First-principles data

Within r2SCAN+D3(BJ), TiHf$_2$Se$_6$ (R$\bar{3}$, No. 148) (remark: without LO-TO splitting) is found to have a highest zone-center phonon of 252 cm⁻¹.
AgCsS (P4/nmm, No. 129) was studied in MACE-MPA-0 (machine-learned potential) (remark: without LO-TO splitting), where its highest zone-center phonon equals 207 cm⁻¹.
Within GGA-PBEsol, RbGaIn2Cl6 (R3) (remark: without LO-TO splitting) is found to have a highest zone-center phonon of 275 cm⁻¹.
Within HSE06+D3, CuAu-ordered AlCuSe$_2$ (+0.8% uniaxial strain parallel to [110]) (remark: without LO-TO splitting) is found to have a highest zone-center phonon of 383 cm⁻¹.
Within PET-OMat-S (machine-learned potential), CaHgBr2 (R-3m) (remark: without LO-TO splitting) is found to have a highest zone-center phonon of 223 cm⁻¹.
Ni$_4$TiMg (F$\bar{4}$3m, No. 216) was studied in GGA-PBEsol (remark: without LO-TO splitting), where its highest zone-center phonon equals 400 cm⁻¹.
Within PET-OMat-S (machine-learned potential), ordered Cd$_{0.75}$Zn$_{0.25}$Se (Amm2, No. 38) (+1.2% shear, axes [010] and [100]) (remark: without LO-TO splitting) is found to have a highest zone-center phonon of 183 cm⁻¹.
Within r2SCAN meta-GGA, Zn2ScGa3O8 (R-3m) (remark: without LO-TO splitting) is found to have a highest zone-center phonon of 688 cm⁻¹.
Sr2ThAg2S5 (C2/m) was studied in r2SCAN meta-GGA (remark: without LO-TO splitting), where its highest zone-center phonon equals 296 cm⁻¹.
Within PET-OMat-S (machine-learned potential), ordered In$_{0.25}$Ga$_{0.75}$P$_{0.75}$Sb$_{0.25}$ (P3m1, No. 156) (at 2 GPa) (remark: without LO-TO splitting) is found to have a highest zone-center phonon of 363 cm⁻¹.
Within vdW-DF-cx, MgLiRbSe$_2$ (I$\bar{4}$m2, No. 119) (remark: without LO-TO splitting) is found to have a highest zone-center phonon of 388 cm⁻¹.
Within GGA-PBEsol, Ca$_2$OTe (P4/nmm, No. 129) (remark: without LO-TO splitting) is found to have a highest zone-center phonon of 419 cm⁻¹.
Within GGA-PBEsol, ordered Cd$_{0.6}$Mg$_{0.4}$S$_{0.2}$Te$_{0.8}$ (Imm2, No. 44) (remark: without LO-TO splitting) is found to have a highest zone-center phonon of 287 cm⁻¹.
Within GGA-PBEsol, PtSrTeO$_6$ (P312, No. 149) (remark: without LO-TO splitting) is found to have a highest zone-center phonon of 657 cm⁻¹.
Within HISS, ordered In$_{0.75}$Al$_{0.25}$P$_{0.25}$As$_{0.75}$ (R3m, No. 160) (remark: without LO-TO splitting) is found to have a highest zone-center phonon of 378 cm⁻¹.
ZnPd$_3$CuHf (R3m, No. 160) (lattice fixed to that of HfMn$_3$CuZn) was studied in r2SCAN meta-GGA (remark: without LO-TO splitting), where its highest zone-center phonon equals 540 cm⁻¹.